Calculated properties

Within MACE-MPA-0 (machine-learned potential), the (001) surface of LuNiAl2 (space group Cmcm) (10.2 Å film) is found to have a surface energy per unit area of 1.7 J/m^2. Within WC, the (100) surface of VNi (space group P4/nmm) (8.8 Å film) (remark: doubtful: it includes the strain energy of another functional's geometry) is found to have a surface energy per unit area of 3.2 J/m^2.